In experiments on Ca3Cr2Si3O12 (Ia-3d), the bulk modulus is 162 GPa (uvarovite, garnet, single crystal, 298 K, adiabatic). When Ca3Cr2Si3O12 (Ia-3d) is calculated with r2SCAN+U, the bulk modulus is 161 GPa. When the (0001) face of Sb2TeSe2 (R3m) is calculated with r2SCAN+D4, the surface energy is 0.1 J/m2. When Ni2InGe (P21/m) is calculated with DFT-r2SCAN, the volume is 15 Å³/atom. We ran r2SCAN+U on Mn17Fe13O40 (P-1) and found that its shear modulus is 58 GPa and its Young's modulus is 157 GPa. We ran DFT-PBEsol on Y3In (P63/mmc) and found that its mean surface energy of the equilibrium shape is 1.093 J/m², its share of the equilibrium shape on its main form of face is 44 %, its flatness of the equilibrium shape is 1, its elongation of the equilibrium shape is 1.02, its sphericity of the equilibrium shape is 0.96 and its formation energy of a 5 nm particle is -0.074 eV per atom. When the (001) face of La2WN3 (Immm) is calculated with DFT-r2SCAN, the work function is 1.8 eV. When the (001) face of CsLa2CuSe4 (Cmcm) is calculated with r2SCAN+rVV10, the surface energy is 0.5 J/m2. We ran DFT-r2SCAN on Sr24Hf6O35Te (P1) and found that its density is 5.98 g/cm³, its energy above competing phases is 121 meV/atom and its cohesive energy is 5.91 eV/atom. We ran DFT-r2SCAN on TiV3C (Pnma) and found that its volume is 12 Å³/atom. When V2W4Mo3 (I4/mmm) is calculated with DFT-r2SCAN, the energy of formation is -0.1 eV/atom. When BaNb4O11 (P6322) is calculated with DFT-HSE06, the theoretical least direct gap is 4.36 eV, the theoretical band gap with spin-orbit coupling is 4.12 eV, the density is 5.33 g/cm³ and the energy above competing phases is 30 meV/atom. We ran DFT-r2SCAN on Gd7TmGa8O24 (Cm) and found that its volume is 11 Å³/atom. When AgCuZnSiTe4 (I-4) is calculated with r2SCAN with spin-orbit coupling, the split-off energy of the valence edge in r2SCAN is 0.581 eV, the spin splitting at the valence edge in r2SCAN is 14 meV, the linear coefficient of the valence edge's spin splitting in r2SCAN is 0.40 eV Å, the share of Rashba's pattern in the valence edge's spins in r2SCAN is 0.00 % and the share of the valence edge's spins on one axis in r2SCAN is 50 %. We ran r2SCAN+rVV10 on the (0001) surface of In2S3 (R-3m) and found that its surface energy is 0.1 J/m2. We ran r2SCAN+rVV10 on SrZnSe2 (P-4m2) and found that its depth of the self-trapped hole's level is 1.21 eV and its hole self-trapping energy is 0.37 eV. We ran DFT-HSE06 on Cu2ZnSiTeS3 (Cm) and found that its net moment is 0.0 μB/atom. When the (114) surface of Pt3CuZn4 (I4/mmm) is calculated with DFT-r2SCAN, the surface energy is 1.4 J/m2. We ran DFT-r2SCAN on Ag8Ta(BC4N4)7(CN)4 (R3) and found that its shear modulus is 3 GPa and its Young's modulus is 8 GPa. When Cu7Zn4Sn (P-1) is calculated with DFT-r2SCAN, the shear modulus is 34 GPa and the Young's modulus is 93 GPa. We ran r2SCANh on La7Ti8RuSb8O48 (P312) and found that its density is 5.57 g/cm³ and its energy above competing phases is 50 meV/atom. We ran the study of adsorption in HSE06+D4 (starting from r2SCAN+rVV10's structures) on the (102) face of ZnSiAsP (I212121) and found that its adsorption energy of H by HSE06+D4 is -0.47 eV. We ran DFT-r2SCAN on Ba12MgAu7 (R-3) and found that its bulk modulus is 15 GPa. In experiments on Ta2Al (P42/mnm), the formation enthalpy is -34.2 kJ/mol (298 K, Knudsen effusion mass spectrometry). We ran DFT-r2SCAN on sigma-Ta2Al (P42/mnm) and found that its energy of formation is -0.3 eV/atom. We ran r2SCAN+rVV10 on Y3AlN (Pm-3m) and found that its bulk modulus is 95 GPa. When PrMnO4 (I41/amd) is calculated with DFT-r2SCAN, the energy of formation is -2.6 eV/atom. We ran r2SCAN+rVV10 on WO(SO4)2 (P21/c) (remark: with most of the surface rearranged) and found that its mean surface energy of the equilibrium shape is 0.42 J/m², its share of the equilibrium shape on its main form of face is 28 %, its flatness of the equilibrium shape is 1.18, its elongation of the equilibrium shape is 1.42, its sphericity of the equilibrium shape is 0.87 and its formation energy of a 5 nm particle is -1.523 eV per atom. When Pd4Au4In (I4/mmm) is calculated with DFT-r2SCAN, the bulk modulus is 160 GPa. We ran DFT-r2SCAN on the (10-10) face of ordered In0.5Al0.5N (P3m1) and found that its surface energy is 1.5 J/m2. We ran DFT-r2SCAN on the (001) face of BaLa2Sc2O7 (I4/mmm) and found that its surface energy is 1.0 J/m2. We ran DFT-r2SCAN on SrBi2O6 (P-31m) and found that its theoretical least direct gap is 2.01 eV. When the (100) face of G-phase Hf6Ni16Si7 (treated as non-magnetic) is calculated with DFT-r2SCAN, the surface energy is 2.6 J/m2. When Sc2TiO5 (Cmc21) is calculated with G₀W₀@r2SCAN, the least direct gap by G0W0 from r2SCAN is 5.57 eV and the excess of the least direct gap over the band gap by G0W0 from r2SCAN is 0.04 eV.